Calculated properties

| Formula | Case | Theory | Remark | Result |
|---|---|---|---|---|
| threefold-coordinated Ga atom with one dangling bond and three N neighbours, near the interface between SiO2 and GaN(1-100) | 0.7 Å into the GaN from interface 1, total charge +1, reaction: Ga-H + H on an anion → bare Ga + H2 | HISS | one path at one site in one model; the H2 is bound to the site; not checked against measurements | EIS relative to isolated DB⁰ + H2(g) + h⁺ at the GaN VBM -3.62 eV; energy of the transition structure minus the summed energies of a lone neutral dangling bond, a gas-phase H2 molecule and a hole at the GaN VB maximum -3.26 eV; relative energy of the final state (zero = isolated neutral dangling bond + H2 gas + hole at EV of GaN) -3.36 eV |
| N dangling bond bonded to three Ga in the HfO2/GaN(0001) interfacial region | 1.1 Å into the GaN from interface 2, the N face, (000-1), of GaN against HfO2, total charge +1, reaction: N-H + H on an anion → bare N + H2 | r2SCAN meta-GGA | one path at one site in one model; not checked against measurements | EIS relative to isolated DB⁰ + H2(g) + h⁺ at the GaN VBM -3.74 eV |